Simulation summary

Task: estimate the r2SCAN on r2SCAN+rVV10 geometries result for a free-standing (101) slab of tetragonal (P42/nmc) Hf₀.₅Zr₀.₅O₂ with 6 cation layers (indexed on a 3.6 × 3.6 × 5.2 Å cell, Hf and Zr in alternate planes, 1×2 cell, bare, doped with 1 Si for Hf per 90 Å² cell, dopants in the outermost cation layer at the face with the lower vacuum level before doping) (remark: the same calculation in r2SCAN+rVV10 missed its lab check).
Answer: Si segregation energy relative to the slab centre (negative if favourable) -0.289 eV per Si

Q: What does LDA on r2SCAN+rVV10 geometries give for a free-standing (101) slab of tetragonal (P42/nmc) ZrO₂ with 6 cation layers (indexed on a 3.6 × 3.6 × 5.2 Å cell, with 2 H2O taken up on each face, doped with 1 Si for Zr per 45 Å² cell, dopants in the outermost cation layer) (remark: the same calculation in r2SCAN+rVV10 missed its lab check)?
A: The Si segregation energy relative to the slab centre (negative if favourable) is -0.941 eV per Si.